Computed values

Au2CuGe3 (P-3m1, trigonal), -0.75% (0001) biaxial strain
functional: MACE-MPA-0 (machine-learned potential)
E_strain: 0.758 meV atom⁻¹
mean in-plane stress σ_∥ (positive = tensile): -0.857 GPa

HfZrTi2O8 (C2/m), -2.25% uniaxial strain along [001], other dimensions held
functional: CHGNet 0.3.0 (machine-learned potential)
E_strain: 5.199 meV atom⁻¹
longitudinal stress in uniaxial tension (+) or compression (−): -6.188 GPa

PbBr2 (plumbous bromide), freestanding sheet, +2.4% in-plane biaxial strain
functional: PET-OMat-S (machine-learned potential)
E_strain: 3.935 meV atom⁻¹
average in-plane stress (tensile positive): 0.434 N/m

SnGeSi6 (Cm, monoclinic), +0.8% (010) biaxial strain
functional: PET-MAD-S 1.6 (machine-learned potential)
E_strain: 1.348 meV atom⁻¹
mean in-plane stress σ_∥ (positive = tensile): 1.250 GPa

B2 CoGa, +3% (110) biaxial strain
functional: SevenNet-0 (machine-learned potential)
E_strain: 16.58 meV atom⁻¹
mean in-plane stress σ_∥ (positive = tensile): 6.705 GPa

Sn3Si (P-4m2, tetragonal), -1.5% (100) biaxial strain
functional: DFT-LDA
E_strain: 4.824 meV atom⁻¹
mean in-plane stress σ_∥ (positive = tensile): -1.618 GPa

Hg5Se2Te3 (R3m), +2% biaxial strain in the (001) plane
functional: GGA-PBE
E_strain: 5.651 meV atom⁻¹
mean in-plane stress σ_∥ (positive = tensile): 1.291 GPa

Ni2AsBr (P-4m2), +2.4% uniaxial strain along [100]
functional: r²SCAN
E_strain: 2.824 meV atom⁻¹
longitudinal stress in uniaxial tension (+) or compression (−): 2.043 GPa

Zr2Fe2AsI (R3m), +2.4% shear strain between [1-100] and [0001]
functional: SevenNet-l3i5 (machine-learned potential)
E_strain: 1.193 meV atom⁻¹
σ_shear: 0.855 GPa

CoNiSi4 (I4_1/amd, tetragonal), [110] axis strained by +1.6%, remaining dimensions unchanged
functional: MACE-MPA-0 (machine-learned potential)
E_strain: 2.998 meV atom⁻¹
longitudinal stress in uniaxial tension (+) or compression (−): 4.449 GPa

stranskiite (CuZn2As2O8), +1.5% (010) biaxial strain
functional: MACE-MPA-0 (machine-learned potential)
E_strain: 1.854 meV atom⁻¹
mean in-plane stress σ_∥ (positive = tensile): 1.522 GPa

Zn3HgSe4 (Pm, monoclinic), -0.5% (010) biaxial strain
functional: Stillinger-Weber (force field)
E_strain: 0.401 meV atom⁻¹
mean in-plane stress σ_∥ (positive = tensile): -0.543 GPa

Ta2NbWO8 (Imm2, orthorhombic), +1.6% (001) biaxial strain
functional: PET-MAD-S 1.6 (machine-learned potential)
E_strain: 7.544 meV atom⁻¹
mean in-plane stress σ_∥ (positive = tensile): 6.567 GPa

BaAu4Bi2 (R-3m, rhombohedral), +2% (0001) biaxial strain
functional: PET-MAD-S 1.6 (machine-learned potential)
E_strain: 6.533 meV atom⁻¹
mean in-plane stress σ_∥ (positive = tensile): 1.943 GPa

In8SeS4Te3 (Cmm2, orthorhombic), [001] axis strained by +1.5%, remaining dimensions unchanged
functional: GGA-PBEsol
E_strain: 0.633 meV atom⁻¹
longitudinal stress in uniaxial tension (+) or compression (−): 0.557 GPa

Ge3Si3N8 (C2, monoclinic), -1.5% (001) biaxial strain
functional: GGA-PBEsol
E_strain: 7.443 meV atom⁻¹
mean in-plane stress σ_∥ (positive = tensile): -7.571 GPa

TiSn3O8 (Immm, orthorhombic), -1.5% uniaxial deformation along [100]
functional: PET-MAD-S 1.6 (machine-learned potential)
E_strain: 2.799 meV atom⁻¹
longitudinal stress in uniaxial tension (+) or compression (−): -5.102 GPa

Ga5P3As2 (R3m), -1% uniaxial strain along [0001]
functional: CHGNet 0.3.0 (machine-learned potential)
E_strain: 0.337 meV atom⁻¹
longitudinal stress in uniaxial tension (+) or compression (−): -0.442 GPa

Li2TaNbO6 (C2, monoclinic), +1% uniaxial deformation along [010]
functional: MACE-MPA-0+D3(BJ) (machine-learned potential)
E_strain: 0.654 meV atom⁻¹
longitudinal stress in uniaxial tension (+) or compression (−): 1.722 GPa

TeSe5 (C2), -1.2% biaxial strain in the (001) plane
functional: PBE+D3(BJ)
E_strain: 1.236 meV atom⁻¹
mean in-plane stress σ_∥ (positive = tensile): -0.426 GPa

cubic barium metatitanate, +1.6% (001) biaxial strain
functional: rigid-ion Morse (force field)
E_strain: 4.050 meV atom⁻¹
mean in-plane stress σ_∥ (positive = tensile): 3.095 GPa

SnSi3Ge4 (Amm2, orthorhombic), +1.2% (001) biaxial strain
functional: r²SCAN
E_strain: 2.693 meV atom⁻¹
mean in-plane stress σ_∥ (positive = tensile): 1.645 GPa

InGa4AlSb6 (Cm), +1.5% biaxial strain in the (001) plane
functional: GGA-PBE
E_strain: 3.294 meV atom⁻¹
mean in-plane stress σ_∥ (positive = tensile): 1.177 GPa

SrCu2O2 (I4_1/amd, tetragonal), +0.8% (001) biaxial strain
functional: GGA-PBE
E_strain: 0.368 meV atom⁻¹
mean in-plane stress σ_∥ (positive = tensile): 0.642 GPa